crystal; system; theory; remark; result
adsorption system of WCl6 on hydroxylated Al2O3(0001) (α phase), 15.3 bridging OH nm^-2; coverage 0.73 per nm², intact; HSE06-D3//r2SCAN+rVV10; "not checked against measurements; the gap nearly closes, so it's sensitive to the cell and method"; ΔE_ads (negative means binding) -0.69 eV
Hf(MeCp)2Me(OMe) adsorbed on Ru(0001), with a full layer of H in fcc hollows; coverage 0.63 per nm², intact; r2SCAN+rVV10; not checked against measurements; ΔE_ads (negative means binding) -0.87 eV
SiH2I2 adsorbed on a bare NiSi(010) slab, Pnma convention with the shortest lattice constant along b; coverage 0.89 per nm², intact; rev-vdW-DF2; "not checked against measurements; may include a relaxation of the slab itself; partly dissociated, with a bond stretched by over 18%; the thin slab distorts; the surface is metastable, as it has a lower form; at best metastable, as a reacted form is lower in r2SCAN+rVV10"; ΔE_ads (negative means binding) -2.20 eV
SiH3(NMe2) adsorbed on fluorinated rutile TiO2(110), with 5.2 terminal F and 5.2 bridging F per nm²; coverage 0.87 per nm², intact; rev-vdW-DF2//r2SCAN+rVV10; "not checked against measurements; the gap nearly closes, so it's sensitive to the cell and method; depends on the slab's thickness; the surface is metastable, as it has a lower form; at best metastable, as a reacted form is lower in r2SCAN+rVV10"; ΔE_ads (negative means binding) -0.72 eV
WO2F* on Si-terminated t-WSi2(112); -; optB88-vdW//rev-vdW-DF2; the same calculation in rev-vdW-DF2 missed its lab check; "binding energy to the surface (negative if bound) -4.54 eV; formation energy relative to W(s), HF(g), H2O(g) and H2(g) -3.12 eV"
Mo(CO)6 on Si-terminated Mo3Si(110); -; r2SCAN+rVV10//rev-vdW-DF2; the same calculation in rev-vdW-DF2 missed its lab check; "binding energy to the surface (negative if bound) -0.51 eV; formation energy relative to Mo(s), CH4(g), H2O(g) and H2(g) 12.65 eV"
atomic H adsorbed on GaN(0001), with three Cl for every four top Ga atoms; coverage 0.95 per nm²; RPBE-D3//r2SCAN+rVV10; "not checked against measurements; the slab has an unscreened polarization field; a bond of the surface opens"; "ΔE_ads (negative means binding) -0.98 eV; adsorption energy with respect to 1/2 H2(g) 1.31 eV"
SiBr(CH3)3* on Mo(110); -; rev-vdW-DF2; this method missed its lab check; "binding energy to the surface (negative if bound) -0.83 eV; ΔE_f [CH4(g)/SiH4(g)/HBr(g)/H2(g) reference] -1.14 eV"
NO adsorbed on fluorinated monoclinic HfO2(001), with 7.6 bridging F per nm²; coverage 0.95 per nm², intact; rev-vdW-DF2//r2SCAN+rVV10; "not checked against measurements; one of several forms of this termination; the surface is metastable, as it has a lower form"; ΔE_ads (negative means binding) -0.52 eV
AlH2(EtCp) adsorbed on Al/Co-terminated CoAl(110); -; r2SCAN+rVV10//rev-vdW-DF2; "the same calculation in rev-vdW-DF2 missed its lab check; some starts fell apart, so it may be short-lived; the slab's lower magnetic state isn't used"; "binding energy to the surface (negative if bound) -4.60 eV; formation energy, ΔE_form, using solid Al, CH4 gas and H2 gas as references 4.12 eV"
CoCp2 adsorbed on dried amorphous SiO2, with strained, exposed Si and 1.4 free OH per nm²; coverage 0.69 per nm², intact; HSE06-D3//r2SCAN+rVV10; "the same calculation in r2SCAN+rVV10 missed its lab check; one small patch, and a learned potential made the glass; the surface is metastable, as it has a lower form"; ΔE_ads (negative means binding) -0.87 eV
N-precovered (9.7 atoms/nm²) Si termination of tetragonal MoSi2(112) with one Cl adatom added; 1.24 nm² cell; rev-vdW-DF2; "this method missed its lab check on clean surfaces; the surface itself rearranges; the layer has a lower arrangement that the search missed; may include a further rebuilding of the surface"; "binding energy to the surface (negative if bound) -4.13 eV; adsorption energy difference from the bare surface (positive if weaker) -0.35 eV"
PH3 adsorbed on H-terminated 4H-SiC(0001), with one H on each top Si atom; coverage 1.02 per nm², intact; RPBE-D3//r2SCAN+rVV10; not checked against measurements; ΔE_ads (negative means binding) -0.15 eV
SiI3OH on Si-terminated Mo5Si3(110); -; rev-vdW-DF2; this method missed its lab check; "binding energy to the surface (negative if bound) -1.02 eV; ΔE_f [H2O(g)/SiH4(g)/HI(g)/H2(g) reference] -3.83 eV"
HfCp(NMe2)3 adsorbed on β-Si3N4(0001) with 6.0 NH2 and 6.0 NH per nm²; coverage 0.67 per nm², intact; rev-vdW-DF2//r2SCAN+rVV10; not checked against measurements; ΔE_ads (negative means binding) -0.65 eV
HF on AlN(0001) where each top Al atom carries either OH (three in four) or H2O (one in four); coverage 1.00 per nm², intact; rev-vdW-DF2//r2SCAN+rVV10; "not checked against measurements; the slab has an unscreened polarization field; the surface is metastable, as it has a lower form; at best metastable, as a reacted form is lower in r2SCAN+rVV10"; ΔE_ads (negative means binding) -0.89 eV
SiMe3(NMe2) adsorbed on bare Ge(100), with buckled dimers (p(2×2)); coverage 0.78 per nm², intact; RPA+rSE@PBEsol//r2SCAN+rVV10; not checked against measurements; ΔE_ads (negative means binding) -1.43 eV
SiMe2(NMe2)2 adsorbed on bare monoclinic ZrO2(-111); coverage 0.75 per nm², intact; r2SCAN+rVV10; not checked against measurements; ΔE_ads (negative means binding) -1.83 eV
hexafluorobutadiene adsorbed on Si(100)-(2×1), with one Cl on each dimer atom; coverage 0.85 per nm², intact; RPBE-D3//r2SCAN+rVV10; not checked against measurements; ΔE_ads (negative means binding) -0.23 eV
acetylacetone (enol) adsorbed on Ir(111), with a quarter layer of O in fcc hollows (2×2); coverage 0.98 per nm², intact; vdW-DF2; "not checked against measurements; a bond of the surface opens"; ΔE_ads (negative means binding) -0.37 eV
SiMe3(OEt) adsorbed on TiN(111), with a full layer of O in the places of the next N; coverage 1.08 per nm², intact; rev-vdW-DF2; "not checked against measurements; an idealized termination; a bond of the surface opens"; ΔE_ads (negative means binding) -0.87 eV
SiH3OCH(CH3)2 on the silicon-terminated (021) surface of C49-phase TiSi2 (lattice parameters a < c < b); -; optB88-vdW//rev-vdW-DF2; the same calculation in rev-vdW-DF2 missed its lab check; "binding energy to the surface (negative if bound) -0.67 eV; ΔE_f [CH4(g)/H2O(g)/SiH4(g)/H2(g) reference] 0.70 eV"
Al(CH3CH(CH2)CH3)Cl2 adsorbed on Al-terminated Al3Ta(110); -; RPBE//rev-vdW-DF2; the same calculation in rev-vdW-DF2 missed its lab check; "binding energy to the surface (negative if bound) -0.97 eV; formation energy relative to Al(s), CH4(g), HCl(g) and H2(g) 0.09 eV"
SiCl2* on mixed Ru/Si-terminated RuSi(110) (CsCl structure); -; r2SCAN+rVV10//rev-vdW-DF2; the same calculation in rev-vdW-DF2 missed its lab check; "binding energy to the surface (negative if bound) -2.88 eV; formation energy (gas-phase references: HCl, SiH4, H2) -2.79 eV"
HfF4 adsorbed on diamond(100)-(2×1), with one H on each dimer atom; coverage 0.99 per nm², intact; r2SCAN+rVV10; not checked against measurements; ΔE_ads (negative means binding) -0.36 eV
HF on clean Ni(100); coverage 1.04 per nm², intact; r2SCAN+rVV10; this method missed its lab check; ΔE_ads (negative means binding) -0.33 eV
AlEt3 adsorbed on bare Cu(111); coverage 1.14 per nm², intact; rev-vdW-DF2; "the same calculation in r2SCAN+rVV10 missed its lab check; counts from the monomer, though the vapour can be largely dimers"; ΔE_ads (negative means binding) -1.07 eV
Al/Ni-terminated NiAl(110) with adsorbed AlH3; -; rev-vdW-DF2; this method missed its lab check; "binding energy to the surface (negative if bound) -2.12 eV; formation energy using bulk aluminum and the gas-phase H2 molecule as references -0.74 eV"